Calculations on RhNiP in P4/nmm, no. 129 with DFT-PBEsol yield a lattice parameter along the a axis of 3.464 angstrom, a c-axis length of 5.841 angstrom, a density ρ of 9.126 g/cm3 and a mean nearest-neighbour distance of 2.249 angstrom.

With PET-OMat-S (machine-learned potential), we obtain for Au<sub>3</sub>AgIn<sub>5</sub> in I-4m2, no. 119 a cell volume per atom of 24.1 A^3/atom.

Calculations on MnPt<sub>6</sub>In in P4/mmm, no. 123 (under +3.6% shear between [110] and [001]) with WC yield a theoretical E<sub>gap</sub> of 0.00 eV.

With PBEsol+SOC, we obtain for Ni in Pm-3n a DOS within ~0.2 eV of E<sub>F</sub> of 2.033 states/eV per atom, a max. atomic spin moment m<sub>s</sub> of 0.590 μB and a maximum magnitude of the site-projected orbital moment of 0.075 μB. Experimentally, Ni (fcc, Fm-3m) has an ordered moment of 0.6 μB (for Ni, 0 K, neutron diffraction).